DD-r2SCAN run on cuprite cuprous oxide, Cu-site vacancy paired with an interstitial H atom, energetically preferred configuration in each charge state (remark: not checked against measurements) finished: Ω_rel at q = 0 = -14.6 Å3, biaxial strain coefficient of the formation energy, (001) plane, tensile strain positive, charge state q = 0 = 29 meV/%, strain derivative of the defect formation energy for uniaxial stress along [110] (tensile strain positive), charge state 0, minimum over defect orientations = -1 meV/%, highest slope of formation energy vs. tensile strain among defect orientations, uniaxial stress along [110], charge 0 = 18 meV/%
r2SCAN+rVV10 run on MeSH adsorbed on bare Cu(111), coverage 1.14 per nm², intact finished: E_def(surface) = 0.05 eV, E_def(adsorbate) = 0.01 eV, adsorbate-surface interaction energy E_int at the adsorbed geometry = -0.92 eV, nonlocal correlation contribution to the adsorption energy (dispersion) = -0.28 eV, zero-point vibrational energy difference upon adsorption = 0.03 eV, highest harmonic wavenumber of the adsorbate = 3139 cm-1
r2SCAN+rVV10 run on non-crystalline SiCN hydrogenated to 39 at.% H (cell formula Si36N22C28H54), one Ne atom, saddle-point configuration, bottleneck ring of one model cell (12 Si, 5 C, 7 N), center-to-nearest-atom distance 1.75 Å in the undisturbed glass, minimum contact distance 2.01 Å (Ne···H) (remark: the glass is a bond-switching model) finished: harmonic wavenumber ν̃ of the highest-frequency guest mode in a rigid glass matrix = 330 cm-1, 2nd highest harmonic eigenfrequency of the guest with the glass immobilised = 140 cm-1
optB88-vdW//rev-vdW-DF2 run on Co(CO)4 adsorbed on Si-terminated CoSi2(111) precovered with 3.6 CO per nm², 1.12 nm² cell (remark: the same calculation in rev-vdW-DF2 missed its lab check on clean surfaces) finished: energy of adsorption (negative = exothermic) = -1.72 eV, shift in adsorption energy vs. the clean surface (positive if weaker) = 0.09 eV
RPBE//rev-vdW-DF2 run on an adlayer of atomic B on Pt(111), 1.29 nm² cell (remark: the surface itself rearranges; lies above a mixture of thinner and denser layers in rev-vdW-DF2; may be far too high, as forms that rebuild the surface were set aside) finished: average formation energy per adsorbate with respect to BH3 and H2 gases, 11.7 adsorbates/nm² = -1.19 eV, average formation energy per adsorbate with respect to BH3 and H2 gases, 16.3 adsorbates/nm² = -1.02 eV
DFT-r2SCAN run on amorphous InGaZnO_x (In/Ga/Zn molar ratio 1/3/6), interstitial H (charge 0; as H on metal; nearest metals Ga at 1.8 Å, Ga at 2.5 Å, Zn at 2.7 Å, Zn at 3.1 Å and Zn at 3.3 Å) (remark: not checked against measurements; a learned potential made the glass; this form is never the stable one in HSE06) finished: In, Ga and H hyperfine-induced ESR width (SD of the full spectrum about its centre) = 20.2 mT, rms width of the whole ESR spectrum from In, Ga and H hyperfine coupling with the dominant nucleus omitted = 12.2 mT, unpaired-spin participation ratio relative to the cell size (about 150 atoms) = 0.043
transition-state theory on rev-vdW-DF2//r2SCAN+rVV10 run on clean (10-10)-oriented AlN surface, reaction Si (adatom) + Al (top layer) → Si (top layer) + Al (adatom) (an adatom's exchange into the top layer), cell cross-section 1.23 nm² parallel to the surface (remark: not checked against measurements) finished: log10 of the rate constant in s⁻¹ at 1100 °C = 7.0, log10 of the rate constant in s⁻¹ at 1350 °C = 7.9, log10 of the rate constant in s⁻¹ at 1600 °C = 8.5
HSE06 (relaxed in HSE06) run on an O vacancy in amorphous In-Ga-Zn oxide (In:Ga:Zn = 2:1:2), 161-atom sample no. 6 (remark: a learned potential made the glass; not checked against measurements; the highest saddle's energy is only estimated; corrected for the glass's own relaxation) finished: long-range E_m from the lowest-energy site in the +2 charge state = 1.65 eV